crystal & space group & system & theory & remark & step binding energy (most stable step site vs. most stable terrace site, positive if the step is favored) [eV] & change in step energy per unit length on moving O from the terrace to the step [meV/Å] & log10 of the step-to-terrace site occupancy ratio (most stable site of each, dilute Boltzmann estimate at 25 °C) & log10 of the step-to-terrace site occupancy ratio (most stable site of each, dilute Boltzmann estimate at 200 °C) & log10 of the step-to-terrace site occupancy ratio (most stable site of each, dilute Boltzmann estimate at 400 °C) \\
\hline
W (tungsten) & Im$\bar{3}$m, No. 229 & adsorbed atomic O on the (110) surface, on unreconstructed stepped (5 4 $\bar{1}$) with 11.6 Å terraces and step edges parallel to [1$\bar{1}$1], one O every 8.2 Å along the step direction & DFT-PBEsol & the same calculation in r2SCAN+rVV10 missed its lab check & 0.28 & -34 & 4.7 & 2.9 & 2.1 \\